Calculated properties

Crystal; Space group; System; Theory; Remark; Result
Si–C bond cleavage in the low-k organosilicate cluster model Si(OSiH3)(OH)2–CH3 by F⁻ with NH4⁺ in aqueous solution; -; reactants plus 3 explicit H2O, preformed etchant complex conc. 1 M, associative mechanism; ωB97M-V/SMD//B3LYP-D4; this method missed its lab check; "Gibbs energy barrier at 25 °C (largest rise from the reactants or any minimum reached first) 164.4 kJ/mol; log10 of the Eyring rate per bond in s⁻¹ (25 °C, 1 mol/L of preassociated etchant) -16.0"
gas-phase dissociation PdCpH⁺ (rearranged) → PdH + Cp⁺; -; -; ωB97M-V//ωB97X-D3(BJ); "not checked against measurements; unsure, as CCSD(T) disagrees"; dissociation energy at 0 K 3.91 eV
wurtzite GaN; P63mc; Co on Ga's site, charge +1, spin 5/2, about C3v symmetry, nucleus: Ga with 4 N at 1.94 to 1.99 Å, 3.2 Å from the atom with the most spin, mean of 3 alike; PBEsol on HSE06 geometries; -; "quadrupole coupling eQVzz/h of ⁶⁹Ga 15.5 MHz; net spin on the atom (in its Voronoi cell) 0.016 electrons"
amorphous InGaO_x (In/Ga = 1/1); -; Ga atom (bonded to 5 O at 1.87 to 2.02 Å), pristine structure from quench run 5; LAK on r²SCAN geometries; "such values missed their lab check; a learned potential made the glass"; quadrupole coupling C_Q of ⁷¹Ga -14.7 MHz
initially bare amorphous InGaZnO4 surface at an adsorbed HCl coverage of 6.0 nm⁻²; -; removal of one surface atom as H2O(g), cell area 1.16 nm²; HSE06//r²SCAN+rVV10; "not checked against measurements; a rebuilt layer, which a real surface needn't reach; an upper bound; one patch of a glass that a learned potential made"; removal energy (at the easiest site found, with any ligands taken from the surface) 0.64 eV
copper; Fm-3m; cleavage through a sheet of Ru on Cu sites in the (111) plane, Ru areal density 18.09 nm⁻², i.e. 1 per 2D primitive cell, uncharged cell, interlayer spacing 2.06 Å at the cut; r²SCAN+rVV10 on r²SCAN geometries; the same calculation in r2SCAN missed its lab check; "change in the relaxed work of separation per Ru atom (its segregation energy from the crystal to the new surface, negative if it embrittles) 0.21 eV; relative change in the relaxed work of separation (from the pure crystal's) 16.0 %"
gaseous PdMe2(PMe3); -; name: dimethyl(trimethylphosphine)palladium; ωB97X-D3(BJ); -; zero-point energy 5.102 eV
rearranged form of amorphous HfO2 with F, then modified (added HF: 1.7 per nm²); -; recoil ejection of H2O from the surface, kick along the outward normal to the group H2O as a whole, which has 1 O-Hf bond to the surface and whose O lies 0.58 Å below the highest atom, 1.19 nm² cell at 0 K; r²SCAN+rVV10 on r²SCAN geometries; "not checked against measurements; a learned potential made the glass"; frozen-atom removal energy (to take neutral H2O far away with every atom frozen) 1.91 eV
hydrolysis of the Si–N bond in the silicon nitride cluster model SiF3-N(SiH3)2 by water in aqueous solution; -; 4 additional explicit water molecules, pure water, associative mechanism; ωB97M-V/SMD//B3LYP-D4; this method missed its lab check; "electronic energy of the reactant complex relative to the separated reactants -29.4 kJ/mol; electronic energy of the first intermediate relative to the separated reactants (adduct) -60.5 kJ/mol; electronic energy of the second transition state relative to the separated reactants (H transfer) -54.2 kJ/mol; electronic energy of the second intermediate relative to the separated reactants (adduct) -65.4 kJ/mol; electronic energy of the third transition state relative to the separated reactants (H transfer) -32.6 kJ/mol; electronic energy of the third intermediate relative to the separated reactants (adduct) -61.8 kJ/mol"
gaseous Ga(NMe3); -; name: (trimethylamine)gallium; binary-encounter-Bethe (BEB) theory on G0W0 levels//ωB97X-D3(BJ); not checked against measurements; "electron-impact ionization rate coefficient (Maxwellian electrons, kT = 2 eV) 4.3e-15 m³/s; electron-impact ionization rate coefficient (Maxwellian electrons, kT = 3 eV) 1.4e-14 m³/s; electron-impact ionization rate coefficient (Maxwellian electrons, kT = 5 eV) 4.5e-14 m³/s; electron-impact ionization rate coefficient (Maxwellian electrons, kT = 10 eV) 1.5e-13 m³/s"
diamond (carbon); -; Cr_{C} defect, μ_tot(q = 0) = 2 μB, μ_tot(q = -1) = 1 μB; DFT-HSE06; -; "transition level above valence band (0/-1) 4.10 eV; transition level below conduction band (0/-1) 1.20 eV"
amorphous GaZnO_x (Ga/Zn = 1/5); -; "O atom (bonded to 1 Ga and 3 Zn; 2.85 Å from the defect) at interstitial H (charge -1; as H on metal; nearest metals Zn at 1.6 Å, Ga at 2.6 Å, Zn at 2.7 Å, Zn at 3.0 Å and Ga at 3.0 Å)"; DFT-r2SCAN; "not checked against measurements; a learned potential made the glass; usually not the lowest form at this charge; includes a lasting rearrangement of the glass; without the cell's charged background, about 0.2 eV higher per unit of positive charge; with the core hole its sign may differ"; "initial-state O 1s binding-energy shift (relative to its element's mean in the defect-free film) 0.25 eV; initial-state O 1s binding-energy shift (relative to the same atom without the defect) 0.11 eV"
amorphous In-Ga-Zn oxide (In:Ga:Zn = 2:1:3); -; "O atom (neighbours Ga at 1.91 Å (which has 4 O), Zn at 1.96 Å (4 O), Zn at 2.04 Å (4 O), Zn at 2.07 Å (4 O); 2.21 Å from the defect) at an O vacancy (charge +2; the missing O was bonded to 2 Ga and 2 Zn; nearest metals Ga at 2.1 Å, Zn at 2.2 Å, Zn at 2.4 Å, Ga at 2.4 Å and Zn at 3.2 Å), 1 eV broadening, energy scale calibrated to ZnO's measured peak"; r²SCAN with a full core hole; "not checked against measurements; a learned potential made the glass"; "peak cross-section of the O K-edge absorption (1st of 3 peaks) 1.11 Mb; peak cross-section of the O K-edge absorption (2nd of 3 peaks) 0.67 Mb; peak cross-section of the O K-edge absorption (3rd of 3 peaks) 0.57 Mb"
perovskite-phase PbTiO3; -; (110)-oriented film under 0% biaxial strain, space group P1; DD-PBE0 on r²SCAN+rVV10 geometries; not checked against measurements; computed band gap 2.79 eV
B1 magnesia; -; Ti_{Mg}–F_{O}, charge +1, spin 1, about C4v symmetry, nucleus: O with 6 Mg at 2.08 to 2.15 Å, 3.62 Å from the atom with the most spin, mean of 4 alike; DD-PBE0 on HSE06 geometries; -; "isotropic ¹⁷O hyperfine coupling a -0.06 MHz; axial ¹⁷O hyperfine coupling b (A∥ = a + 2b) -0.26 MHz; quadrupole coupling eQVzz/h of ¹⁷O 0.36 MHz; net spin on the atom (in its Voronoi cell) 0.001 electrons"
antipolar orthorhombic (Pbca) ZrO2 with Ge on 3.12% of the cation sites and Sn on 3.12% of the cation sites; -; stress-free, one quasi-random Zr30GeSnO64 cell; DFT (LDA); not checked against measurements; "shortest edge of the pseudocubic cell 4.982 Å; middle edge of the pseudocubic cell 5.023 Å; longest edge of the pseudocubic cell 5.195 Å"
a-SrTiO3; -; reaction Sr-O + NH3 → Sr-NH2 + H-O of one molecule with one Sr-O bond, one representative site: d(Sr–O) = 2.5 Å, attacked Sr neighbors 8 O, leaving O neighbors 1 Ti + 3 Sr, ∠Sr–O–X = 94°, 106°, 114° from this bond; transition-state theory on r²SCAN+rVV10; "not checked against measurements; a learned potential made the glass; other bonds change too; may be several orders of magnitude too high; the search is unsure in glasses with a metal; no tunnelling or back reaction"; "log10 of the rate constant in s⁻¹ (once the molecule is beside the bond, 25 °C) 1.3; log10 of the rate per bond in s⁻¹ (in equilibrium with the gas at 1 bar, 25 °C) -21.0"
Mn_Si substitutional defect at the (103) symmetric [010]-tilt grain boundary in C11b MoSi2; -; one impurity atom per 0.99 nm²; RPBE; not checked against measurements; segregation energy from a substitutional site in bulk MoSi2 (negative if bound) (most stable site) -1.39 eV
heavily beryllium-doped InAlP2 (P-4m2) with 12.5% aluminum-site substitution (1.4×10²¹ cm⁻³); -; ordered alloy supercell, periodic charge-neutral doping, pristine r2SCAN lattice constants, SOC not included; TASK on r²SCAN geometries; "the same calculation in HSE06 missed its lab check; the band edge that is followed isn't the host's outermost in this method"; computed change in the band gap (undoped host with as many holes in jellium) 0.064 eV
interstitial-type O defect near the interface of an orthorhombic Hf0.5Zr0.5O2(100) layer on non-crystalline Al2O3; -; 0.6 Å into the orthorhombic Hf0.5Zr0.5O2 from interface 1, bonded to 1 Al + 1 Hf + 1 O + 1 Zr at charge +2, bonded to 1 Al + 1 Hf + 1 Zr at charge -2, Fermi level at the VBM of orthorhombic Hf0.5Zr0.5O2, against O2 molecules; DFT-r2SCAN; "one site in one model; not checked against measurements"; "formation energy (charge +1) 0.63 eV; formation energy (charge 0) 1.08 eV"
rutile TiO2 with 1 In for Ti and 1 F for O in 16 formula units; -; lowest arrangement found, stress-free, space group Cm, the ideal rutile cell's axes a ≤ b, single domain at 0 K and fixed strain; DFT-PBEsol; "the same calculation in r2SCAN+rVV10 missed its lab check; functionals disagree on how polar it is; seems to include a switch that may be irreversible; the cell is polar, so this may be a frozen ferroelectric's response; undoped rutile TiO2 comes out much too soft"; "permittivity between fields of ±1 MV/cm (along c) 368; polarization induced by 1 MV/cm (along c, in the stiffer sense) 26.64 μC/cm²; energy density stored at 1 MV/cm (along c, in the stiffer sense) 8.27 J/cm³; polarization induced by 1 MV/cm (along c, in the softer sense) 38.40 μC/cm²; energy density stored at 1 MV/cm (along c, in the softer sense) 9.58 J/cm³"
aqueous cleavage of the Si-O bond of Si((CH2)3NH2)(OH)2-OSiH3 (a cluster model of a low-k film or a silane's monolayer) by water (helped by H3PO4); -; associative pathway, 3 additional explicit waters, etchant concentration 1 mol/L; PBE0-D3(BJ)/SMD//B3LYP-D4; "this method missed its lab check; in ωB97M-V/SMD it lies below a neighboring minimum, so is no barrier from that side"; Gibbs energy of the first transition state relative to the separated reactants (Si-O forms and H transfer, 25 °C) 31.9 kJ/mol
amorphous 10:1:1 indium-gallium-zinc oxide; -; "O atom (neighbours In at 2.07 Å (which has 4 O), In at 2.14 Å (5 O), In at 2.17 Å (5 O); 2.42 Å from the defect) at an O vacancy (charge 0; the missing O was bonded to 4 In; nearest metals In at 1.8 Å, In at 2.0 Å, In at 2.4 Å, In at 2.7 Å and In at 3.9 Å)"; HSE06 ΔSCF on r²SCAN geometries; "not checked against measurements; a learned potential made the glass"; core-level O 1s binding-energy shift (relative to its element's mean in the defect-free film) 0.08 eV
silicon carbodiimide nitride; Aea2; Ta_{C} defect, for atomic reservoirs at Δμ(Ta) = -3.38 eV and Δμ(C) = 0 eV, zero being the pure element; r²SCAN with HSE06 band edges; "the host itself is unstable; the chemical potentials are unsure; not converged with the cell's size; an unsure finite-size correction; not checked against measurements"; "formation energy with Fermi level at valence band top (charge -3) 16.86 eV; formation energy with Fermi level at valence band top (charge -4) 23.32 eV; formation energy with Fermi level at valence band top (charge -5) 28.89 eV"
cubic zinc-blende Zn0.67Mg0.33O with Sc substituted on 8.33% of the cation sites and 4.17% of the cation sites left vacant for charge compensation; -; stress-free, Zn26Mg16Sc4O48 SQS supercell, one configuration; r²SCAN+rVV10; -; "effective coordination number of Zn 4.0; mean bond length of Zn 1.969 Å; effective coordination number of Mg 4.0; mean bond length of Mg 1.962 Å; effective coordination number of Sc 3.9; mean bond length of Sc 1.978 Å"
InAlP2; P-4m2; Cr_{Al} defect; DFT-r2SCAN; -; "local moment on the Cr atom (charge -1, in its PAW sphere) 3.21 μB; local moment on the Cr atom (charge -2, in its PAW sphere) 3.48 μB"
a shorted capacitor of monoclinic (P21/c) ZrO2 (001) between Rh(110) electrodes; -; 8 cation planes thick, clamped to the polar phase's lattice, twofold axis a along the polar phase's long axis, fcc Rh strained to fit the film, abrupt single-domain model; RPBE on r²SCAN+rVV10 geometries; not checked against measurements; "energy relative to the same capacitor with a polar film -96 meV per formula unit; part of the energy relative to the polar capacitor that comes from the two interfaces and the field -0.24 J/m²"
Si2N2O; Cmc21; Al on Si's site next to N on O's site, charge 0, spin 1, about C1 symmetry, nucleus: Al with 4 N at 1.78 to 1.88 Å, part of the defect, 1.88 Å from the atom with the most spin; DFT-HSE06; the isotropic part lacks core polarization; "principal ²⁷Al hyperfine value (smallest in size) -17.6 MHz; principal ²⁷Al hyperfine value (middle in size) -21.0 MHz; principal ²⁷Al hyperfine value (largest in size) -21.1 MHz"
O vacancy near the interface of monoclinic-phase ZrO2(001) on an amorphous SiO2 layer; -; 0.8 Å from interface 2 on the m-ZrO2 side, 2-fold Zr-coordinated site; DFT-HSE06; "one site in one model; shallow levels aren't counted"; "stable charge with the Fermi level at the VBM of monoclinic ZrO2 2 e; stable charge with the Fermi level at the CBM of monoclinic ZrO2 -1 e"
reactant complex of the gas-phase abstraction NbH3Cp2 + NH2 → NbH2Cp2 + NH3; -; total electron spin 1/2; ωB97X-D3(BJ); -; "entropy at 298 K and 1 bar relative to the separated reactants -103.1 J/(mol K); total Hirshfeld charge on the first reactant's atoms 0.03 e; net spin population on the first reactant's atoms 0.01"
amorphous Ta2O5 between TiN(001) electrodes with 5.2 more O per nm²; -; "N atom (bonded to 4 Ti at 1.95 to 2.04 Å; 2.8 Å from the defect's centre; in the electrode's outer plane) at interstitial O (1.8 Å into the amorphous Ta2O5 from the electrode's outer plane) in a stack"; r²SCAN ΔSCF; "atoms' shifts narrowly missed their lab check; one small model of the interface; includes a wider rearrangement of the stack; atoms move off their sites"; core-level N 1s binding-energy shift (relative to the same atom without the defect) -0.61 eV
α-cristobalite SiO2(101) with 4.9 single silanols per nm²; -; "surface O atom (bonded to Si, and to Ga of the adsorbate; 0.4 Å below the adsorbate-free surface's top heavy atom) beside the adsorbed product of the step O-GaEt2* + NH3 → O-GaEt(NH2)* + C2H6 (earlier: GaEt3 binds at O-H and loses Et as C2H6), coverage 0.61 per nm²"; HSE06 ΔSCF on r²SCAN+rVV10 geometries; "its lab check passed, but had no case like this; the product may have lower forms"; "core-level O 1s binding energy (from the vacuum level of the adsorbate-free surface, calibrated to one measured line) 536.82 eV; core-level O 1s binding-energy shift (relative to the substrate's own line) -1.13 eV"